Calculated properties

[r2SCAN meta-GGA] Bi₂CrS₄ in C2/m: ρ_calc = 6.04 g/cm³
[HSE06 hybrid DFT] RbMgRhCl6 in P312: computed min. direct gap = 3.66 eV, computed energy gap including spin-orbit interaction = 3.59 eV
[r2SCAN+U+rVV10 shifted to the HSE06 gap] CrI₄V in P1̄: RI at 589 nm (27° from the c axis) = 2.17, real part of the refractive index at 589 nm with the electric field 49° off the b axis = 2.28, real part of the refractive index at 589 nm with the electric field 43° off the b axis = 2.37
[r2SCAN+rVV10] Ca₂Cl₇Tl₃ in Cmmm: heat of formation = -1.95 eV atom⁻¹
[r2SCAN+U+rVV10] RbLi2MoBr8 in P-1: Mo local moment = 1.51 μ_B
[r2SCAN+U] CeO₆Pu₂ in P3̄m1: distance between the nearest plutonium and oxygen atoms = 2.33 Å, distance between the nearest cerium and oxygen atoms = 2.34 Å
[HSE06 hybrid DFT] O₆Pt₂Sc in P3̄1m: largest magnitude of the magnetisation integrated over one Pt-centred atomic sphere = 0.15 μ_B, largest magnitude of the magnetisation integrated over one O-centred atomic sphere = 0.10 μ_B
[HSE06 hybrid DFT] HSe₂V in R3m: computed bandgap = 1.41 eV
[r2SCAN+rVV10] Tl2MgSn2S6 in C2/m, 119Sn Mössbauer spectrum: isomer shift at Sn nuclei (CaSnO₃ or SnO₂ standard) = 1.09 mm/s, Mössbauer quadrupole splitting of tin = -0.15 mm/s, tin electric field gradient (V_zz) = 1.79 ×10²¹ V/m², asymmetry parameter of the electric field gradient at Sn = 0.31
[r2SCAN meta-GGA] RbPuP2S7 in P21/c: separation of the two highest valence bands in the VBM spin channel = 0.00 eV, E_VBM − E_VBM(opposite spin) = 1.04 eV
[r2SCAN meta-GGA] La₂PdRh₄Sn₃ in P4̄m2: average QTAIM charge of La = 1.52 e, average QTAIM charge of Rh = -0.81 e, average QTAIM charge of Pd = -0.55 e, average QTAIM charge of Sn = 0.25 e
[r2SCAN meta-GGA] Au₂Ba₂Pt in C2/m: elastic constant C44 = 18.8 GPa, elastic constant C55 = 19.1 GPa, elastic constant C66 = 16.9 GPa, elastic constant C15 = -6.8 GPa, elastic constant C25 = -6.9 GPa, elastic constant C35 = -6.3 GPa
[r2SCAN+rVV10] BiBr₆LiNa₂ in R3: electron mass m* in the basal (ab) plane = 0.87 m0, electron effective mass along [001] = 7.8 m0
[r2SCAN meta-GGA] GeSiSrZn₂ in I4mm: avg. Bader vol. (Sr) = 18.5 Å^3, avg. Bader vol. (Zn) = 16.5 Å^3, avg. Bader vol. (Ge) = 24.2 Å^3, avg. Bader vol. (Si) = 22.4 Å^3
[r2SCAN meta-GGA] AgF₁₂In₄ in I4/mmm: magnetization M = 0.00 μB per atom
[r2SCAN meta-GGA] Au₂CaY in P4/mmm: absorptive part of the interband relative permittivity at 3 eV = 7.7, absorptive part of the interband relative permittivity at 5 eV = 6.1